Calculated properties

Q: What does SG4 give for Cu1 Ni1 Rh1 Zr1 (Pmmm)?
A: The electronic DOS in a window of about ±0.2 eV centered on the Fermi energy is 0.315 states/eV per atom and the average v_F is 2.904 10⁵ m/s.